{"compound": "In2O3 (amorphous)", "system": "O atom (bonded to 3 In; 2.65 Å from the defect) at interstitial H (charge -1; as H on metal; nearest metals In at 1.9 Å, In at 2.0 Å, In at 2.9 Å, In at 3.1 Å and In at 3.1 Å)", "method": "DFT (r2SCAN)", "remark": "such values missed their lab check; a learned potential made the glass; usually not the lowest form at this charge", "¹⁷O quadrupolar coupling constant C_Q [MHz]": 4.63, "asymmetry parameter η of the electric field gradient tensor": 0.18}
{"compound": "amorphous In-Ga-Zn oxide (In:Ga:Zn = 2:1:3)", "system": "O atom (bonded to 1 In, 1 Ga and 1 Zn; 2.83 Å from the defect) at an O vacancy (charge +2; the missing O was bonded to 2 In, 1 Ga and 1 Zn; nearest metals In at 2.4 Å, In at 2.5 Å, Zn at 2.6 Å, Ga at 2.8 Å and Zn at 2.9 Å)", "method": "LAK on r2SCAN geometries", "remark": "such values missed their lab check; a learned potential made the glass", "¹⁷O quadrupolar coupling constant C_Q [MHz]": 4.63}
{"compound": "amorphous oxide with a metal composition of In:Ga:Zn = 2:1:2", "system": "O atom (bonded to 3 In and 1 Ga; 3.11 Å from the defect) at an O vacancy (charge 0; the missing O was bonded to 1 In, 1 Ga and 2 Zn; nearest metals Zn at 1.6 Å, Ga at 1.8 Å, Zn at 1.8 Å, In at 2.9 Å and Zn at 3.4 Å)", "method": "LAK on r2SCAN geometries", "remark": "such values missed their lab check; a learned potential made the glass", "¹⁷O quadrupolar coupling constant C_Q [MHz]": 2.43}
{"compound": "amorphous oxide with a metal composition of In:Ga:Zn = 1:1:4", "system": "O atom (bonded to 1 In and 3 Zn at 1.92 to 2.19 Å), pristine, quenched model 4", "method": "LAK on r2SCAN geometries", "remark": "such values missed their lab check; a learned potential made the glass", "¹⁷O quadrupolar coupling constant C_Q [MHz]": -2.27}
{"compound": "InGaZnO4 (amorphous)", "system": "O atom (bonded to 2 In, 1 Ga and 1 Zn; 3.03 Å from the defect) at interstitial H (charge -1; as a hydroxyl; nearest metals Ga at 2.2 Å, Zn at 2.3 Å, Ga at 2.7 Å, Ga at 2.7 Å and In at 3.0 Å)", "method": "HSE06 on r2SCAN geometries", "remark": "such values missed their lab check; a learned potential made the glass; metals trap two of the electrons, and in HSE06 such forms are almost never as stable as charge +1", "¹⁷O quadrupolar coupling constant C_Q [MHz]": 1.90}
{"compound": "amorphous ternary oxide containing indium and zinc in a mole ratio of 1 to 3", "system": "O atom (bonded to 4 Zn; 2.41 Å from the defect) at interstitial H (charge -1; as H on metal; nearest metals Zn at 1.7 Å, In at 1.9 Å, Zn at 2.6 Å, Zn at 2.8 Å and Zn at 3.2 Å)", "method": "LAK on r2SCAN geometries", "remark": "such values missed their lab check; a learned potential made the glass; usually not the lowest form at this charge", "¹⁷O quadrupolar coupling constant C_Q [MHz]": -1.24}
{"compound": "amorphous oxide with a metal composition of In:Ga:Zn = 3:1:2", "system": "O atom (bonded to 2 In and 1 Ga at 1.82 to 2.10 Å), pristine, quenched model 2", "method": "r2SCAN with semicore states", "remark": "such values missed their lab check; a learned potential made the glass", "¹⁷O quadrupolar coupling constant C_Q [MHz]": 4.66}
{"compound": "amorphous oxide with a metal composition of In:Ga:Zn = 4:2:3", "system": "O atom (bonded to 1 In, 1 Ga and 1 Zn at 1.82 to 2.03 Å), pristine, quenched model 4", "method": "LAK on r2SCAN geometries", "remark": "such values missed their lab check; a learned potential made the glass", "¹⁷O quadrupolar coupling constant C_Q [MHz]": 4.10}
{"compound": "amorphous In-Ga-Zn oxide (In:Ga:Zn = 5:1:6)", "system": "O atom (bonded to 1 Ga and 3 Zn; 3.43 Å from the defect) at an O vacancy holding one H (charge +1; as H on metal; the missing O was bonded to 2 In and 2 Zn; nearest metals Zn at 2.0 Å, In at 2.2 Å, Zn at 2.2 Å, In at 2.3 Å and Ga at 3.7 Å)", "method": "LAK on r2SCAN geometries", "remark": "such values missed their lab check; a learned potential made the glass", "¹⁷O quadrupolar coupling constant C_Q [MHz]": -2.82}
{"compound": "amorphous oxide with a metal composition of In:Ga:Zn = 2:1:1", "system": "O atom (bonded to 2 In and 1 Ga; 3.53 Å from the defect) at an O vacancy holding one H (charge -1; as H on metal; the missing O was bonded to 4 In; nearest metals In at 1.9 Å, In at 2.4 Å, In at 2.7 Å, In at 2.9 Å and In at 3.5 Å)", "method": "LAK on r2SCAN geometries", "remark": "such values missed their lab check; a learned potential made the glass; it may ionize in a larger cell; metals trap two of the electrons, and in HSE06 such forms are almost never as stable as charge +1", "¹⁷O quadrupolar coupling constant C_Q [MHz]": 4.59}
{"compound": "amorphous ternary oxide containing indium and zinc in a mole ratio of 1 to 5", "system": "O atom (bonded to 4 Zn; 2.45 Å from the defect) at an O vacancy holding two H (charge 0; as two H on metals; the missing O was bonded to 1 In and 3 Zn; nearest metals Zn at 2.0 Å, Zn at 2.1 Å, In at 2.4 Å, Zn at 2.6 Å and Zn at 2.6 Å)", "method": "LAK on r2SCAN geometries", "remark": "such values missed their lab check; a learned potential made the glass", "¹⁷O quadrupolar coupling constant C_Q [MHz]": 2.02}
{"compound": "amorphous ternary oxide containing indium and zinc in a mole ratio of 1 to 2", "system": "O atom (bonded to 1 In and 3 Zn at 1.96 to 2.11 Å), pristine, quenched model 1", "method": "LAK on r2SCAN geometries", "remark": "such values missed their lab check; a learned potential made the glass", "¹⁷O quadrupolar coupling constant C_Q [MHz]": -1.68}
{"compound": "amorphous oxide with a metal composition of In:Ga:Zn = 4:1:1", "system": "O atom (bonded to 2 In, 1 Ga and 1 Zn; 2.79 Å from the defect) at an O vacancy (charge 0; the missing O was bonded to 3 In and 1 Ga; nearest metals Ga at 1.5 Å, In at 1.8 Å, In at 2.3 Å, In at 2.8 Å and In at 3.8 Å)", "method": "LAK on r2SCAN geometries", "remark": "such values missed their lab check; a learned potential made the glass; the sign means little, as η is near 1", "¹⁷O quadrupolar coupling constant C_Q [MHz]": 2.08}
{"compound": "amorphous ternary oxide containing indium and gallium in a mole ratio of 3 to 1", "system": "O atom (bonded to 4 In; 2.39 Å from the defect) at interstitial H (charge -1; as H on metal; nearest metals Ga at 1.7 Å, In at 1.7 Å, Ga at 2.6 Å, In at 2.9 Å and In at 3.4 Å)", "method": "LAK on r2SCAN geometries", "remark": "such values missed their lab check; a learned potential made the glass; usually not the lowest form at this charge; includes a lasting rearrangement of the glass", "¹⁷O quadrupolar coupling constant C_Q [MHz]": -2.05}
{"compound": "amorphous oxide with a metal composition of In:Ga:Zn = 3:1:1", "system": "O atom (bonded to 3 In and 1 Zn; 3.60 Å from the defect) at interstitial H (charge +1; as a hydroxyl; nearest metals In at 2.6 Å, In at 2.7 Å, Zn at 2.9 Å, In at 2.9 Å and In at 3.1 Å)", "method": "DFT (r2SCAN)", "remark": "such values missed their lab check; a learned potential made the glass; the sign means little, as η is near 1", "¹⁷O quadrupolar coupling constant C_Q [MHz]": -0.99, "asymmetry parameter η of the electric field gradient tensor": 0.97}
{"compound": "amorphous In-Ga-Zn oxide (In:Ga:Zn = 1:3:6)", "system": "O atom (neighbours Ga at 1.82 Å (which has 4 O), Zn at 1.95 Å (4 O), Zn at 1.99 Å (4 O); 2.77 Å from the defect) at an O vacancy (charge +2; the missing O was bonded to 1 In, 2 Ga and 1 Zn; nearest metals Zn at 2.3 Å, In at 2.6 Å, Ga at 2.8 Å, Ga at 2.9 Å and Ga at 3.1 Å)", "method": "HSE06 on r2SCAN geometries", "remark": "such values missed their lab check; a learned potential made the glass; the sign means little, as η is near 1", "¹⁷O quadrupolar coupling constant C_Q [MHz]": -3.53, "asymmetry parameter η of the electric field gradient tensor": 0.95}